First-principles data

| crystal | system | theory | remark | result |
|---|---|---|---|---|
| C on Si's site with added F near the interface of nitrided SiO2 on the polar faces of 4H-SiC | 3.2 Å into 4H-SiC from interface 1, Si face (0001) of 4H-SiC against nitrided SiO2 | HISS | one site in one model; not checked against measurements | E_bind of F (isolated-atom reference, positive = stable against loss of the atom), same charge 0 with and without the atom 1.77 eV; E_bind of F (isolated-atom reference, positive = stable against loss of the atom), same charge -1 with and without the atom 1.82 eV; binding energy relative to an isolated F atom with the Fermi level at midgap of 4H-SiC (positive = bound) 1.77 eV; binding energy relative to an isolated F atom with the Fermi level at the conduction band minimum of 4H-SiC (positive = bound) 1.82 eV |
| N dangling bond + F, backed by two Si, near the interface of Si3N4 on polar Al0.25Ga0.75N faces | Si3N4/Al0.25Ga0.75N interface #2 (N-polar, (000-1)), 4.6 Å on the amorphous Si3N4 side | HSE06 | one site in one model; the site was built around H, so may be tight; a lower structure may be missing; a nearby site is lower; a lower state of another sort isn't counted; not checked against measurements | E_bind of F (isolated-atom reference, positive = stable against loss of the atom), same charge 0 with and without the atom 2.40 eV; Eb vs. free F atom (EF = Ev + Eg/2 in Al0.25Ga0.75N, > 0 if bound) 2.13 eV |